ZrCl4 adsorbed on fluorinated α-Al2O3(1-102), with 8.2 terminal F and 8.2 bridging F per nm², coverage 0.82 per nm², intact by r2SCAN+rVV10 (remark: partly dissociated, with a bond stretched by over 18%; the surface is metastable, as it has a lower form; a bond of the surface opens) => surface deformation energy 1.97 eV, adsorbate deformation energy 2.36 eV, interaction term of the adsorption energy, with adsorbate and surface in their deformed geometries -6.25 eV, nonlocal dispersion contribution to the adsorption energy -0.42 eV, ΔE$_{ZPE}$ on adsorption 0.04 eV, highest-frequency harmonic mode of the adsorbate 488 cm^-1